When titanium replacing nickel at a Σ9 (221)/[1-10] symmetrical tilt grain boundary in NiAl with the CsCl structure (1.35 solute atoms per nm²) is calculated with PBEsol (remark: not checked against measurements; a lower structure may exist), the segregation energy at the most favourable site relative to the corresponding bulk NiAl site, negative if bound is -1.17 eV.